Task: estimate the HSE result for a native O interstitial in m-hafnium oxide (charge +1, spin 1/2, about C1 symmetry, nucleus: Hf with 8 O at 2.04 to 2.77 Å, 2.77 Å from the atom with the most spin) (remark: the isotropic part lacks core polarization).
Answer: isotropic hyperfine coupling constant of ¹⁷⁷Hf 4.39 MHz and ¹⁷⁷Hf anisotropic hyperfine parameter b (A∥ = a + 2b) 1.69 MHz

Q: What does PBE0-D3(BJ) give for gaseous AlCl3(OH2)?
A: The dipole moment μ is 5.08 D, the E_HOMO is -8.74 eV, the theoretical E_gap (HOMO-LUMO) is 7.35 eV, the zero-point energy (ZPE) is 79.9 kJ mol⁻¹, the standard molar entropy S°_m(298 K) is 375 J/(mol K) and the harmonic frequency of the strongest IR band is 602 cm⁻¹.

Task: estimate the ωB97M-V/SMD//B3LYP-D4 with 12 explicit outer waters result for the anation of [In(H2O)6]³⁺ by CH3S⁻ in aqueous medium to yield [In(CH3S)(H2O)5]²⁺ and H2O (ligand, in any protonation state: methanethiolate) (remark: this method missed its lab check; the method's mean absolute error on like measurements is 1.8 log units; a structure keeps a stray imaginary mode).
Answer: log K for binding at 25 °C 11.4 and ΔrG° at 25 °C -65.2 kJ mol⁻¹

Task: estimate the PBE0-D3(BJ) result for the gas-phase reaction Sn(tBu)(NMe2)3 → Sn(NMe2)3 + tBu.
Answer: length of the Sn-C bond to the dissociating ligand before dissociation 2.178 Å, total Wiberg-Mayer bond index to the leaving ligand 0.78, compliance-based force constant of the bond that breaks 182 N/m, q_Bader(leaving ligand) in the reactant -0.30 e and non-ZPE-corrected dissociation energy to fragments in their unrelaxed geometries 265 kJ mol⁻¹

Task: estimate the DD-PBE0 on HSE06 geometries result for Si on Ga's site next to a vacancy of In in InGaZnO4 (space group P2/m) (Ga and Zn ordered in rows, charge -1, spin 1/2, on the In site with 6 O at a mean 2.19 Å, about C1 symmetry, nucleus: In with 6 O at 2.14 to 2.24 Å, 5.06 Å from the atom with the most spin).
Answer: ¹¹⁵In nuclear quadrupole coupling constant 164 MHz and Voronoi spin population of the atom 0.000 electrons

Task: estimate the r²SCAN result for F replacing O complexed with an O vacancy in zinc oxide (charge +1) (remark: such values missed their lab check).
Answer: mean O 1s BE shift vs. defect-free bulk in the initial-state approximation (2 atoms 2.7 Å from the defect centre, lower-valued of 2 groups at this distance) 0.47 eV, mean O 1s BE shift vs. defect-free bulk in the initial-state approximation (2 atoms 2.7 Å from the defect centre, higher-valued of 2 groups at this distance) 0.54 eV, defect-induced change in the 1s binding energy of one oxygen atom 4.0 Å from the center of the defect (initial-state model, relative to the perfect crystal) 0.42 eV, initial-state chemical shift of the O 1s binding energy with respect to the defect-free host, averaged over 2 atoms located 4.2 Å from the center of the defect 0.34 eV and defect-induced change in the 1s binding energy of one oxygen atom 4.6 Å from the center of the defect (initial-state model, relative to the perfect crystal) 0.39 eV

Task: estimate the r2SCAN+rVV10 result for wurtzite AlN with Sr on 4.17% of the cation sites and Ti on 4.17% of the cation sites (stress-free, one quasi-random Al44Sr2Ti2N48 cell) (remark: the same calculation in HSE06 missed its lab check).
Answer: theoretical energy gap (counting any defect levels) 2.79 eV

Task: estimate the transition-state theory on HSE06-D3(BJ)//r2SCAN+rVV10 result for tricarbonyl(cycloheptatriene)molybdenum adsorbed on non-crystalline Si3N4 with 4.3 surface NH2 and 4.3 surface NH per square nanometer (1.16 nm² cell) (remark: not checked against measurements; one patch of a glass that a learned potential made; the slab has a lower form).
Answer: activation energy for molecular desorption from the Arrhenius equation at 250 °C 0.92 eV, log10 k_des (k_des in s⁻¹) for desorption of the intact molecule at 150 °C 6.8, log10 k_des (k_des in s⁻¹) for desorption of the intact molecule at 250 °C 9.0, log10 k_des (k_des in s⁻¹) for desorption of the intact molecule at 350 °C 10.4 and log10 k_des (k_des in s⁻¹) for desorption of the intact molecule at 450 °C 11.3

Task: estimate the harmonic transition-state theory on r2SCAN+rVV10//rev-vdW-DF2 result for the Ir(CH2CHCH2)(CO)* → Ir(CH2CHCH2)* + CO* step on the Si-terminated IrSi(011) surface, indexed with b < a < c (remark: the same calculation in rev-vdW-DF2 missed its lab check on barriers; the barrier may be too low, as DFT didn't follow the whole path).
Answer: log10 of the rate constant of the forward reaction in s⁻¹ at 200 °C 3.5, log10 of the rate constant of the forward reaction in s⁻¹ at 300 °C 5.2, log10 of the rate constant of the forward reaction in s⁻¹ at 400 °C 6.3 and log10 of the reverse reaction rate per site in s⁻¹ at unit coverages and 300 °C 7.6

Task: estimate the rev-vdW-DF2 result for SiBr2CH3 adsorbed on Mo(110) (remark: some starts fell apart, so it may be short-lived).
Answer: minimum bond length from adsorbed-species bromine to surface molybdenum 2.72 Å, longest C-H bond length in the adsorbate 1.11 Å, length of the C–Si bond in the adsorbed state 1.90 Å and longest Si-Br bond length in the adsorbate 2.61 Å

Q: What does scalar-relativistic r2SCAN give for the isolated neutral P–Sn diatomic system (lowest electronic state found, spin-unrestricted)?
A: The ⟨S²⟩(R = 1.2 Å) is 0.76, the ⟨S²⟩(R = 1.3 Å) is 0.76, the ⟨S²⟩(R = 1.4 Å) is 0.76, the ⟨S²⟩(R = 1.5 Å) is 0.76, the ⟨S²⟩(R = 1.6 Å) is 0.76 and the ⟨S²⟩(R = 1.8 Å) is 0.76.

Q: What does r2SCAN+rVV10 give for the reaction H* + H* → H2(g) (recombinative desorption) at the two atoms of one dimer (Si-H and Si-H) on otherwise clean Si(001)-2×1 with one As atom substituted at the nearest equivalent top-layer site that is not bonded to the site (2.36 nm² cell) (remark: this method missed its lab check on barriers)?
A: The E_act is 2.58 eV and the reverse barrier height with respect to the products in their adsorbed state is 0.49 eV.

Task: estimate the DFT-LDA result for the tetragonal polymorph of ZrO2 (P42/nmc) (clamped to the polar phase's (011) plane at +1% biaxial strain, in its own lowest orientation) (remark: not checked against measurements).
Answer: mean high-frequency relative permittivity 5.52

Q: What does GGA-PBEsol give for the (107) symmetric tilt grain boundary with tilt axis [010] in C11b MoSi2 (remark: not checked against measurements)?
A: The γGB is 2.127 J/m^2.

Q: What does HSE06+rVV10 on r2SCAN+rVV10 geometries give for Co/1T-HfSe2 monolayer with one upper-face Se monovacancy (one Co atom, no substrate) (remark: the same calculation in r2SCAN+rVV10 missed its lab check)?
A: The maximum binding energy over all sites, relative to the free atom (positive = bound) is 3.05 eV, the energy at the top of the pass-through barrier, relative to the atom far from the sheet is -2.18 eV, the ΔE at the most stable site, relative to an adatom on the defect-free sheet is -0.41 eV and the energy difference between the penetration transition state and an adatom on the pristine sheet, positive if the transition state is higher is 0.46 eV.

Q: What does HSE06 + one-dimensional multiphonon theory give for the Fe interstitial in α-quartz silica (space group No. 154) (net spin 4 μB at charge 0 and 3 μB at charge -1) (remark: the carrier changes its orbital on the way; one vibration describes it poorly; from an extrapolated curve; such values missed their lab check badly, and real capture can be far faster)?
A: The direct multiphonon-emission cross section for conduction-band electron capture at room temperature, q = 0 is 3.1e-14 cm², the direct multiphonon-emission cross section for conduction-band electron capture at 150 K, q = 0 is 5.3e-14 cm², the direct multiphonon-emission cross section for conduction-band electron capture at 450 K, q = 0 is 2.5e-14 cm², the electron trapping coefficient at room temperature via direct multiphonon emission, trap charge state 0 prior to capture is 5.2e-07 cm³/s and the Ea of the electron capture cross section around 300 K, defect initially in charge state 0 is -0.02 eV.

Task: estimate the transition-state theory on PBE0-D3(BJ) result for the gas-phase reaction WOBr4 + SiH4 → W(O)HBr3 + SiH3Br (remark: not checked against measurements).
Answer: base-10 logarithm of the per-molecule reaction rate in s⁻¹ at 200 °C and p(co-reactant) = 100 Pa -4.8, base-10 logarithm of the per-molecule reaction rate in s⁻¹ at 300 °C and p(co-reactant) = 100 Pa -3.5 and base-10 logarithm of the per-molecule reaction rate in s⁻¹ at 400 °C and p(co-reactant) = 100 Pa -2.6

Q: What does ωB97M-V//r2SCAN+rVV10 give for XeF2 on a free-standing MoS2 monolayer (coverage 0.72 per nm², intact) (remark: not checked against measurements)?
A: The energy of adsorption, negative when adsorption is favorable is -0.30 eV.

Q: What does harmonic transition-state theory on rev-vdW-DF2 give for the elementary step CH3NH* → CH3* + NH* on TiN(100) with mixed N/Ti termination (remark: this method missed its lab check on barriers)?
A: The log10 of the rate constant of the forward reaction in s⁻¹ at 200 °C is -12.0, the log10 of the rate constant of the forward reaction in s⁻¹ at 300 °C is -7.6, the log10 of the rate constant of the forward reaction in s⁻¹ at 400 °C is -4.5 and the log10 of the reverse reaction rate per site in s⁻¹ at unit coverages and 300 °C is -2.8.

Task: estimate the optB88-vdW//r2SCAN+rVV10 result for the reaction O-H* + MoCp2H2 → O-MoH2(C5H5)* + CpH (MoCp2H2 = bis(cyclopentadienyl)dihydridomolybdenum) at a full inhibitor layer of bis(dimethylamino)dimethylsilane (bound by SiMe2(NMe2)2 + H* → SiC4H12N* + C2H7N; 1.8 per nm²), less one molecule per cell, on amorphous Al2O3 with 7.2 OH/nm² (1.11 nm² cell) (remark: not checked against measurements; one patch of a glass that a learned potential made; the slab has a lower form).
Answer: ΔE‡ relative to the separated reactants 0.59 eV, activation barrier from the adsorbed state 1.88 eV, ΔE‡ shift of the TS level by the inhibitor (inhibited − uninhibited, best site on each) 0.27 eV, reaction energy from the separated reactants to the adsorbed products -0.06 eV and overall reaction energy, separated reactants to separated products 0.49 eV

Task: estimate the r2SCAN+rVV10//rev-vdW-DF2 result for Si-terminated C54-TiSi2(111) with an adlayer of O atoms (1.36 nm² cell) (remark: not checked against measurements; the surface itself rearranges; may be far too high, as forms that rebuild the surface were set aside).
Answer: average formation energy per adsorbate at a coverage of 17.6 nm⁻², relative to gas-phase O2 -4.06 eV

Task: estimate the PBEsol on HSE06 geometries result for a substitutional Al atom complexed with a substitutional In atom in silicon (charge -1, spin 1/2, about C3v symmetry, nucleus: Si with 3 Si at 2.33 to 2.34 Å and 1 In at 2.52 Å, 4.17 Å from the atom with the most spin, mean of 3 alike).
Answer: Voronoi spin population of the atom 0.033 electrons

Q: What does CCSD(T)//ωB97X-D3(BJ) give for the gas-phase ion-pair dissociation e⁻ + C2H5Br → CH3CHBr⁺ + H⁻ + e⁻ (parent molecule: bromoethane) (remark: not checked against measurements)?
A: The thermodynamic threshold (T = 0 K) is 11.25 eV.

Task: estimate the transition-state theory on rev-vdW-DF2//r2SCAN+rVV10 result for tricarbonyl(2,3-dimethylbutadiene)ruthenium adsorbed on a full inhibitor layer of butylphosphonic acid (bound by BuPO3H2 → PC4H10O3* + ½ H2; 5.7 per nm²) on clean (0001) facet of Ru (1.57 nm² cell, gas at 10 Pa) (remark: not checked against measurements; the reference layer relaxed to a lower form; with estimated vibrations).
Answer: lg θeq for molecular adsorption at 250 °C, with no reactions considered -10.1

Task: estimate the DD-PBE0 result for the fluorine-on-oxygen substitutional defect in amorphous indium-gallium-zinc oxide (In:Ga:Zn molar ratio of 1:2:1) (at an O site originally bonded to Ga at 1.82 Å, Ga at 1.90 Å, In at 2.20 Å, Fermi level at the conduction band minimum, against ½F2 and ½O2) (remark: a learned potential made the glass; not checked against measurements; one site in one model; the ion has left its site, so it's more like an interstitial near a neutral vacancy).
Answer: E^f (q = -1) 0.20 eV

Task: estimate the PBEsol + a Boltzmann size-effect model result for CsCl-type LiPb ((001) top surface, current in that plane and perpendicular to [100], single crystal with fully diffuse surfaces) (remark: not checked against measurements; its bulk resistivity comes from a calculation that missed its lab check; the phonons aren't converged; the lattice has imaginary phonons at 295 K in one or more functionals).
Answer: resistivity of a 5 nm wide square wire at 295 K 20.7 μΩ-cm, resistivity of a 10 nm wide square wire at 295 K 16.6 μΩ-cm and resistivity of a 20 nm wide square wire at 295 K 14.6 μΩ-cm

Task: estimate the B2GP-PLYP-D3(BJ)//ωB97X-D3(BJ) result for electron-impact dissociative attachment of PBr3 gas forming PBr2 and Br⁻ (remark: not checked against measurements).
Answer: thermodynamic threshold (T = 0 K) -0.71 eV

Task: estimate the transition-state theory on r2SCAN-D4//PBE0-D3(BJ) result for the gas-phase reaction SiH2(NMe2)2 + HF → SiHF(NMe2)2 + H2 (remark: not checked against measurements; the barrier from the reactants' complex may be much higher).
Answer: base-10 logarithm of the per-molecule reaction rate in s⁻¹ at 200 °C and p(co-reactant) = 100 Pa -6.9, base-10 logarithm of the per-molecule reaction rate in s⁻¹ at 300 °C and p(co-reactant) = 100 Pa -5.4 and base-10 logarithm of the per-molecule reaction rate in s⁻¹ at 400 °C and p(co-reactant) = 100 Pa -4.2

Q: What does LC-ωPBE-D3(BJ)/SMD//B3LYP-D4 give for the reaction in water of the NH2O⁻ anion with the silicon nitride model compound Si(OH)3-NH2 to break the Si–N bond (3 further explicit waters, etchant at 1 mol/L, associative path) (remark: this method missed its lab check)?
A: The ΔG of the reactant complex vs. separated reactants (25 °C) is -18.6 kJ mol⁻¹, the G(TS1) − G(separated reactants) for Si–O formation at 25 °C is 20.7 kJ mol⁻¹, the ΔG of the first intermediate (adduct) vs. separated reactants at 25 °C is 11.6 kJ mol⁻¹, the free energy of the hydrogen-transfer transition state TS2 with respect to the isolated reactants at 25 °C is 24.2 kJ mol⁻¹, the free energy of intermediate 2 (an adduct) with respect to the isolated reactants at 25 °C is 4.7 kJ mol⁻¹ and the ΔG(separated reactants → H-transfer TS3) at 25 °C is 5.9 kJ mol⁻¹.

Task: estimate the detailed balance with unit sticking on optB88-vdW//rev-vdW-DF2 result for the CH(CH2CH3)CH2CH2CH2CH2 ring adsorbed on Ir(111) (remark: the same calculation in rev-vdW-DF2 missed its lab check on binding energies).
Answer: log10 of the desorption rate constant in s⁻¹ at 200 °C 6.6, log10 of the desorption rate constant in s⁻¹ at 300 °C 8.4 and log10 of the desorption rate constant in s⁻¹ at 400 °C 9.7

Q: What does PBE0-D3(BJ)//ωB97X-D3(BJ) give for the CHClBr + F⁺ + 2e⁻ channel in the electron ionization of gas-phase CHFClBr?
A: The thermodynamic threshold (T = 0 K) is 21.90 eV.

Q: What does GGA-PBEsol give for HfO2 (Pbcn, SG 60) with nickel at 6.25% of cation sites, charge neutrality being kept by oxygen vacancies at 3.12% of oxygen sites (stress-free, one quasi-random Hf30Ni2O62 cell) (remark: not checked against measurements)?
A: The shortest cell edge in the pseudocubic setting is 4.942 Å, the intermediate pseudocubic lattice parameter is 5.172 Å and the longest cell edge in the pseudocubic setting is 5.619 Å.